{"compound": "wurtzite-structure AlN containing 8.33 at.% magnesium and 8.33 at.% silicon relative to total cations", "system": "(0001) film at +1% biaxial strain, one quasi-random Al40Mg4Si4N48 cell, uniform polarization reversal through the layered hexagonal structure", "method": "r2SCAN meta-GGA", "remark": "not checked against measurements", "polarization reversal barrier [meV per formula unit]": 353.6, "E_reversed − E_initial (dopants fixed in place) [meV per formula unit]": 2.2, "c-axis spontaneous polarization, half the polarization change on switching [μC/cm²]": 130.3}
{"compound": "sapphire (Al₂O₃)", "system": "V_O–Ge_Al pair, net spin 1 μB at charge 0 and 0 μB at charge -1", "method": "r2SCAN meta-GGA", "remark": "such values missed their lab check", "Franck–Condon shift dFC in charge state 0, from the geometry of charge state -1 [eV]": 1.25, "SHR in charge state 0, from the geometry of charge state -1": 21, "energy of the effective phonon mode at charge 0, 1D configuration coordinate for the 0/-1 transition [meV]": 50, "Franck–Condon shift dFC in charge state -1, from the geometry of charge state 0 [eV]": 1.26, "SHR in charge state -1, from the geometry of charge state 0": 20, "energy of the effective phonon mode at charge -1, 1D configuration coordinate for the 0/-1 transition [meV]": 52}
{"compound": "a shorted capacitor of polar (Pca21) Hf0.5Zr0.5O2 (001) between Ti-ended TiN(111) electrodes", "system": "8 cation planes thick, ordered alloy, rock-salt TiN strained to fit the film, abrupt single-domain model, polarization counted from cubic fluorite, with Sc in place of all the outermost cations and 1/2 O removed for each outermost cation at its top interface, polarized toward the top interface, at the interface that the polarization points toward", "method": "r2SCAN+rVV10", "remark": "not checked against measurements; the film became distorted at an interface; the film reconstructed here", "interplanar distance from the film's interfacial cation layer to the nearest electrode plane [angstrom]": 2.70, "buckling of the interfacial electrode plane [angstrom]": 0.08, "Bader charge summed over the near half of the electrode, per interface area [e/nm²]": 1.14, "average Bader charge per O atom in the film's outermost O layer [e]": -1.45, "height of the film's outermost O atom relative to its last cation plane [angstrom]": 1.60}
{"compound": "(2×1) Ge(100) with one bromine atom chemisorbed on each atom of the surface dimers", "system": "etch step (*Ge)2GeBr2 + H2O(g) → (*Ge)GeBr2(OH) + *GeH (H2O breaking the Ge-Ge back bond; once the site has reacted with 1 Br2), 1.28 nm² cell", "method": "r2SCAN+rVV10", "remark": "includes the strain of a crowded layer; one ligand starts as a bridge to another atom", "ΔZPE_ads (before reaction) [eV]": 0.07}
{"compound": "SiHCl₂ on Rh(100)", "method": "rev-vdW-DF2", "net Bader charge of the adsorbate [e]": 0.13, "adsorption-induced work function change at a coverage of one adsorbate per 1.16 nm² [eV]": -0.23, "highest harmonic vibrational frequency of the adsorbate [cm-1]": 2115}
{"compound": "Li diffusion along the coincidence interface of Rh(111) with Al-terminated α-Al2O3(0001)", "system": "matched at 3:1 surface cells, rotated by 30°, Al2O3 strained by -2.2% and -2.2%", "method": "DFT (PBEsol)", "remark": "the same calculation in r2SCAN missed its lab check; an idealized interface; the cell's two interfaces act on each other across the thin layer", "Q along [1̄01] (formation + migration) [eV]": 1.15, "Q along [12̄1] (formation + migration) [eV]": 1.15, "minimum activation energy over directions, referenced to bulk diffusion [eV]": -2.64, "difference between grain-boundary and bulk activation energies plus segregation energy (lowest-barrier direction) [eV]": -3.44}
{"compound": "a-InGaZnO₄", "system": "O atom (bonded to 1 In, 2 Ga and 1 Zn; 3.25 Å from the defect) at interstitial H (charge -1; as H on metal; nearest metals In at 1.8 Å, In at 2.2 Å, Zn at 2.4 Å, Ga at 3.1 Å and Ga at 3.3 Å)", "method": "r2SCAN meta-GGA", "remark": "not checked against measurements; a learned potential made the glass; usually not the lowest form at this charge; includes a lasting rearrangement of the glass; without the cell's charged background, about 0.2 eV higher per unit of positive charge; with the core hole its sign may differ", "O 1s BE shift (initial state only) vs. mean O BE of the defect-free film [eV]": 0.13, "O 1s binding energy shift without final-state effects, relative to the same atom in the absence of the defect [eV]": 0.18}
{"compound": "monoclinic As₂Se₃", "space_group": "P2₁/c, No. 14", "system": "point defect Sc_As, on the 4e site with 3 Se neighbours at a mean 2.42 Å", "method": "r2SCAN+rVV10", "nearest-neighbour Sc–Se distance, charge state +2 [angstrom]": 2.64, "Sc dopant offset from the lattice site at q = +2 [angstrom]": 1.18, "nearest-neighbour Sc–Se distance, charge state 0 [angstrom]": 2.61, "Sc dopant offset from the lattice site at q = 0 [angstrom]": 0.55, "nearest-neighbour Sc–Se distance, charge state -1 [angstrom]": 2.66, "Sc dopant offset from the lattice site at q = -1 [angstrom]": 0.65}
{"compound": "additional Sn atom dissolved in a-SiC:H (42% H)", "system": "Fermi level at mid-gap", "method": "PBEsol on r2SCAN geometries", "remark": "not checked against measurements; the glass is a bond-switching model; no lower charge was tried", "stable charge state q [e]": 0.00}
{"compound": "rhombohedral AlLaO₃", "system": "point defect Brᵢ, in the lowest form on its migration path", "method": "DFT (PBEsol)", "remark": "rough, as the host's stress is far from linear; a rival form or path lies close; depends on the cell's size; not checked against measurements", "V_rel (q = +1, EF = VBM) [Å^3]": 32.8, "defect relaxation volume in charge state +1 at EF = E_CBM [Å^3]": 31.6}
{"compound": "ferroelectric orthorhombic HfO₂", "system": "Y_Hf–Y_Hf pair, charge -1, spin 1/2, about C1 symmetry, nucleus: Hf with 7 O at 2.03 to 2.28 Å, 4.51 Å from the atom with the most spin", "method": "PBEsol on HSE06 geometries", "remark": "this charge is never the stable one; the electron may be partly the host's own; the isotropic part lacks core polarization", "isotropic component of the ¹⁷⁷Hf hyperfine tensor [MHz]": 0.79, "¹⁷⁷Hf dipolar HFC A_dip (A∥ = A_iso + 2A_dip) [MHz]": 2.18}
{"compound": "RuSi", "space_group": "Pm3̄m, No. 221", "system": "in uniaxial strain normal to (110), lateral lattice held", "method": "r2SCAN meta-GGA", "remark": "past the first instability in r2SCAN", "tensile stress (true) at 9% extension [GPa]": 27.0, "tensile stress (true) at 12% extension [GPa]": 31.9, "tensile stress (true) at 15% extension [GPa]": 34.8, "tensile stress (true) at 18% extension [GPa]": 36.3, "tensile stress (true) at 21% extension [GPa]": 36.7, "tensile stress (true) at 24% extension [GPa]": 36.4}
{"compound": "gaseous C2F5CH2OH", "system": "name: 2,2,3,3,3-pentafluoro-1-propanol", "method": "binary-encounter-Bethe (BEB) theory on G0W0 levels//ωB97X-D3(BJ)", "remark": "this method missed its lab check", "total electron ionization (EI) cross-section maximum [Å²]": 12.9}
{"compound": "Si(100)-(2×1) surface with all dimers doubly occupied by F (one per dimer atom)", "system": "one impact of a neutral 15 eV Ar atom, incident along the normal, aimed at a point 0.1 Å from the middle of the widest gap between the top atoms, on a line that passes 1.89 Å from Si 1.2 Å below the top and 0.15 Å from Si 2.5 Å below the top, slab at 0 K, depths below the host's highest atom, negative above it", "method": "r2SCAN molecular dynamics", "remark": "one trajectory, not a mean", "kinetic energy (KE) of the bombarding particle after 49.1 fs [eV]": 6.96, "kinetic energy (KE) of the bombarding particle after 53.9 fs [eV]": 4.23, "kinetic energy (KE) of the bombarding particle after 155.6 fs [eV]": 0.05, "kinetic energy (KE) of the bombarding particle after 281.6 fs [eV]": 0.24, "kinetic energy (KE) of the bombarding particle after 386.6 fs [eV]": 0.92, "kinetic energy (KE) of the bombarding particle after 476.6 fs [eV]": 0.89}
{"compound": "Pt(111)/m-HfO₂(010)/Pt(111) MIM stack", "system": "Hf atom (bonded to 7 O at 2.08 to 2.22 Å; 1.9 Å from the defect's centre; 5.1 Å into the monoclinic HfO2(010) from the electrode's outer plane) at an O vacancy (4.1 Å into the monoclinic HfO2(010) from the electrode's outer plane) in a stack", "method": "r2SCAN ΔSCF", "remark": "atoms' shifts narrowly missed their lab check; one small model of the interface; atoms move off their sites; the defect has rebonded away from its first site; the oxide's binding energies are probably too high", "Hf 4f binding energy relative to gas-phase HfF₄ (solid referenced to the Fermi level, gas to the vacuum level) [eV]": -8.51}
{"compound": "a-SiO₂ (normal density, bond-switching model)", "system": "one Xe atom", "method": "r2SCAN+rVV10", "remark": "not checked against measurements; the glass is a bond-switching model", "solution energy at the most stable site (relative to the free gas, negative if bound, median of 5 cells) [eV]": -0.27, "ZPE-corrected solution energy at the most stable site (relative to the free gas, negative if bound, median of 5 cells) [eV]": -0.26}
{"compound": "Ru", "space_group": "Fm3̄m, No. 225", "system": "under a constant hydrostatic pressure of 4 GPa, in tension along [100], other stresses relaxed, stress and strain counted from the hydrostatic state", "method": "r2SCAN meta-GGA", "minimum eigenvalue of the acoustic tensor at 5% tensile strain [GPa]": 126.3}
{"compound": "a-In-Zn-O (cation ratio In:Zn = 2:1)", "system": "Zn atom (bonded to 4 O; 2.66 Å from the defect) at an O vacancy holding one H (charge -1; as H on metal; the missing O was bonded to 3 In and 1 Zn; nearest metals In at 1.8 Å, In at 2.3 Å, Zn at 2.7 Å, In at 3.7 Å and In at 3.8 Å)", "method": "r2SCAN meta-GGA", "remark": "not checked against measurements; a learned potential made the glass; it may ionize in a larger cell; metals trap two of the electrons, and in HSE06 such forms are almost never as stable as charge +1; without the cell's charged background, about 0.2 eV higher per unit of positive charge; with the core hole its sign may differ", "Zn 1s BE shift (initial state only) vs. mean Zn BE of the defect-free film [eV]": 0.61, "Zn 1s binding energy shift without final-state effects, relative to the same atom in the absence of the defect [eV]": 0.37}
{"compound": "P21/c monoclinic HfO₂ with cation-site Al (6.25%) and anion-site H (3.12%)", "system": "stress-free, one quasi-random Hf30Al2O62H2 cell", "method": "DFT (PBEsol)", "remark": "not checked against measurements", "mean electronic dielectric constant": 4.89}
{"compound": "monoclinic ZrO2", "space_group": "P21/c", "system": "Tc on Zr's site, charge -1, spin 1, about C1 symmetry, nucleus: Zr with 7 O at 2.06 to 2.28 Å, 3.34 Å from the atom with the most spin", "method": "DD-PBE0 on HSE06 geometries", "remark": "hardly checked against measurements for such a metal; the isotropic part is numerically unsure by about 3 MHz; the isotropic part lacks core polarization", "isotropic ⁹¹Zr HFCC [MHz]": -4.35}
{"compound": "neighbouring Re_Mo + O_Se defect pair in a free-standing 2H-MoSe₂ monolayer", "method": "HSE06 hybrid DFT", "preferred charge state when the Fermi level lies at the middle of the band gap [e]": 1, "q_max (stable charge states) [e]": 1, "most negative thermodynamically stable charge [e]": 0.00}
{"compound": "amorphous In-Ga-Zn oxide (In:Ga:Zn = 3:1:1)", "system": "In atom (with a share of the trapped electrons; neighbours O at 2.16, 2.17, 2.28 and 2.33 Å; nearest metal In at 2.86 Å; 1.6 Å from the defect) at an O vacancy with one H 2.8 Å away (charge -1; as H on metal; the missing O was bonded to 3 In; the metals nearest to the vacant site are In at 1.6 Å, In at 1.8 Å, In at 2.3 Å, In at 3.2 Å and Ga at 3.6 Å)", "method": "LAK on r2SCAN geometries", "remark": "such values missed their lab check, which had only other elements; a learned potential made the glass; it may ionize in a larger cell; metals trap two of the electrons, and in HSE06 such forms are almost never as stable as charge +1; the sign means little, as η is near 1", "QCC C_Q for In-115 [MHz]": -164, "asymmetry parameter of the nuclear quadrupole interaction": 0.98}
{"compound": "the gas-phase ligand exchange MoOF4 + Zn(C2H5)2 → MoO(C2H5)F3 + Zn(C2H5)F", "method": "PW6B95-D3(BJ)//ωB97X-D3(BJ)", "remark": "not checked against measurements", "enthalpy change of the reaction at 298 K [kJ/mol]": -16.5}
{"compound": "product complex (PC) for HfH₂Cl₂ + H₂ → HfH₃Cl + HCl (protolysis, gas phase)", "system": "singlet", "method": "PBE0-D3(BJ)//ωB97X-D3(BJ)", "remark": "not checked against measurements", "ΔH(298 K) relative to separated reactants [kJ/mol]": 176.4}
{"compound": "Au_Si–H complex near the Si(001)/Si₄O₅N₂ interface", "system": "3.4 Å into the Si from interface 1", "method": "r2SCAN meta-GGA", "remark": "one site in one model; not checked against measurements", "binding energy relative to an isolated H atom with the Fermi level at the Si conduction band minimum (positive = bound) [eV]": 2.25}
{"compound": "a-Ga-Zn-O (cation ratio Ga:Zn = 5:1)", "system": "O atom (bonded to 3 Ga; 3.58 Å from the defect) at interstitial H (charge +1; as a hydroxyl; nearest metals Ga at 2.5 Å, Ga at 2.6 Å, Ga at 2.6 Å, Ga at 2.7 Å and Ga at 3.3 Å)", "method": "HSE06 on r2SCAN geometries", "remark": "such values missed their lab check; a learned potential made the glass; includes a lasting rearrangement of the glass", "¹⁷O quadrupolar coupling constant C_Q [MHz]": 5.18}
{"compound": "ordered Mg₀.₅Zn₀.₅Se", "space_group": "P4̄m2, No. 115", "system": "point defect Sn_Mg, an ordered alloy", "method": "G₀W₀@r2SCAN + r2SCAN+rVV10 relaxation energies", "remark": "the host's gap may be too narrow; not converged with the cell's size; not checked against measurements", "trap level Et − Ev (+2/+1) [eV]": 1.69, "trap level Et − Ev (+1/0) [eV]": 2.05}
{"compound": "cyclo-[CCCHCHCH] on Al-terminated Ni₂Al₃(101̄1)", "method": "rev-vdW-DF2", "shortest C–Al bond length between adsorbate and surface [angstrom]": 1.98, "longest C-C bond length in the adsorbate [angstrom]": 1.46, "adsorbate C–H bond length [angstrom]": 1.09}
{"compound": "GaN(101̄0) with one NH₂ on each top Ga and one H on each top N, after 2.0 NH₂ per nm² are replaced by F", "system": "reaction NH2(surface) + HF(g) → F(surface) + NH3(g), 0.99 nm² cell", "method": "RPBE//r2SCAN+rVV10", "remark": "not checked against measurements", "average reaction energy from zero to this coverage [eV]": -1.10, "incremental reaction energy, averaged from 1.0 per nm² up to this coverage [eV]": -1.10}
{"compound": "bare CoSi2(111), ending in a Si-Co-Si trilayer", "system": "Si atom (bonded to 3 H and N) of intact adsorbed SiH3(NMe2), coverage 0.91 per nm²", "method": "r2SCAN+rVV10", "remark": "at best metastable, as a reacted form is lower", "min. Si-H bond distance [angstrom]": 1.47, "largest bond length d(Si–H) [angstrom]": 1.49, "bonded Si–N distance [angstrom]": 1.82, "Δz above the uppermost heavy atom of the adsorbate-free surface [angstrom]": 2.8}
{"compound": "bixbyite O₃Sc₂", "system": "point defect Zrᵢ, in the lowest form on its migration path", "method": "HSE06 hybrid DFT", "remark": "not checked against measurements", "V_rel (q = +4, EF = VBM) [Å^3]": 16.6, "defect relaxation volume in charge state +4 at EF = E_CBM [Å^3]": 21.8}
{"compound": "a-In₂O₃", "system": "In atom (bonded to 6 O at 2.11 to 2.59 Å), defect-free, quenched sample 5", "method": "r2SCAN meta-GGA", "remark": "such values missed their lab check, which had only other elements; a learned potential made the glass", "QCC C_Q for In-115 [MHz]": -209, "asymmetry parameter of the nuclear quadrupole interaction": 0.19}